Formula	Space group	Case	Theory	Remark	Substitution energy [eV]
NiAg11Sn4	Pmm2	In substituting for Ag (site 1 of 7), 1 in 22	r2SCAN	-	0.27
Ti3Rh2In3	P-62m	Ta incorporated on the Ti sublattice, sublattice concentration 1/9	r2SCAN+D3(BJ)	-	1.03
CuTiGe	I4/mmm	Ga incorporated on the Ge sublattice, sublattice concentration 1/18	SG4	doubtful: it includes the strain energy of another functional's geometry	0.64
BaPdP	P213	S incorporated on the P sublattice, sublattice concentration 1/16	HSE06	-	-0.68